DFT results

1. VNaF₄ (001) (No. 14), 11.0 Å film: r2SCAN E_vac − E_CBM 4.31 eV
2. CaAu2 (Imma), neutral O interstitial, 24-atom cell, Ca-rich: HSE06 (remark: doubtful: it includes the strain energy of another functional's geometry) formation enthalpy -2.15 eV
3. Ca2Rh4InSb3 (P-4m2), neutral Sb vacancy (4-fold site), 30-atom cell, from the pure elements: MACE-MPA-0 (machine-learned potential) formation enthalpy 2.02 eV
4. Mg₁₂S₁₀TeSe (No. 5): HSE06 enthalpy of mixing ΔH_mix from the C222 end members Mg₆S₅Se and Mg₆S₅Te 1.018 meV per atom
5. Ag₂AuPt (No. 12): PBEsol (remark: without LO-TO splitting) ω_max(Γ) 186 1/cm
6. Cu₄AgCo (No. 99), neutral Co monovacancy (V_{Co}), 54-atom cell, from the pure elements: r2SCAN formation enthalpy 0.80 eV
7. Cs3H2Br (P-3m1), Rb substituting for Cs (next to 6 H), 1 in 12: PET-OMat-S (machine-learned potential) energy of substitution 0.10 eV
8. Co₂NbTaP₂ (No. 31): SevenNet-l3i5 (machine-learned potential) formation energy per atom -0.89 eV per atom
9. chalcopyrite GaCuSe₂ (No. 122), substitutional Na impurity at the Ga site (Na_{Ga}), 1 in 10: r2SCAN (remark: doubtful: the moment doesn't fit the electron count, so bands are partly filled on this k-mesh) total spin magnetic moment of the cell 1.177 μ_B, largest on-site spin moment 0.065 μ_B
10. Ti₂TaC₃ (No. 164): PBEsol formation energy per atom -0.89 eV per atom
11. Mo₃ZrS₅Te₃ (No. 156), substitutional Se impurity at the S site (Se_{S}) (site 4 of 5), 1 in 20: HSE06+D3(BJ) energy of substitution 0.67 eV
12. Mo₄HfSc (No. 216), neutral Mo on the Hf site (Mo_{Hf}), 24-atom cell: r2SCAN-L density of states within about 0.4 eV of the Fermi energy 0.717 states/eV per atom
13. Sb₄STe₅ (No. 12), 2D slab, 2 layers: rVV10 E_vac − E_CBM 4.67 eV
14. SbVS4 (C2/m), sheet, 1 layer: rVV10 magnetic moment 0.00 μ_B/atom
15. Ag₄SiO₄ (No. 86), substitutional Sb impurity at the Si site (Sb_{Si}), 1 in 4: r2SCAN+rVV10 energy of substitution 5.85 eV
16. RbLiCd3O4 (Cm), (010) surface, 3.7 Å film: PBEsol calculated minimum direct energy gap 1.497 eV
17. Pd5AuCu2 (I4/mmm), Pt substituting for Cu, 1 in 8: HSE06 density of states within about 0.4 eV of the Fermi energy 0.580 states/eV per atom
18. Sn₃Se₄ (No. 166), 2D slab, 1 layer: rVV10 energy of cleavage 0.44 J/m^2
19. chalcopyrite-type SnZnP₂, substitutional Mo impurity at the Zn site (Mo_{Zn}), 1 in 8: LDA (remark: doubtful: it includes the strain energy of another functional's geometry) energy of substitution 1.77 eV
20. HfPdCu (I4mm), (110) surface, 9.5 Å film: HSEsol density of states within about 0.2 eV of the Fermi energy 0.370 states/eV per atom
21. CuPt₄Ca₂Ge₃ (No. 115), neutral Pt monovacancy (V_{Pt}) (site 2 of 3), 30-atom cell: HSE06 density of states within about 0.4 eV of the Fermi energy 0.352 states/eV per atom
22. Pt₃Ba (No. 12), substitutional La impurity at the Ba site (La_{Ba}) (20-fold site), 1 in 9: MACE-MPA-0 (machine-learned potential) energy of substitution -1.54 eV
23. RhMo₃ (No. 223): rSCAN density of states within about 0.4 eV of the Fermi energy 1.129 states/eV per atom
24. CdAg₃RbC₆N₆ (No. 149), neutral Cd on the Ag site (Cd_{Ag}), 34-atom cell, from the pure elements: r2SCAN+D3(BJ) (remark: doubtful: it includes the strain energy of another functional's geometry) formation enthalpy 0.79 eV